decomposition of surface-bound MoOCl4 to surface-bound MoCl4 and oxygen adatom on Mo(321) by RPBE//rev-vdW-DF2 (remark: this method puts whole depositions too far uphill) => ΔE_rxn (species adsorbed separately) -0.64 eV